{"formula": "baddeleyite-type hafnium oxide", "case": "Ru interstitial defect (Ru_i), charge +3, spin 1/2, about Ci symmetry, nucleus: Ru with 6 O at 1.98 to 2.18 Å and 2 Hf at 2.58 Å, part of the defect and with the most spin", "xc": "PBEsol on HSE06 geometries", "remark": "transition-metal guests' couplings missed their lab check; the orbital term is left out, and may be large", "isotropic ¹⁰¹Ru hyperfine coupling a [MHz]": 53.2, "axial ¹⁰¹Ru hyperfine coupling b (A∥ = a + 2b) [MHz]": 32.9}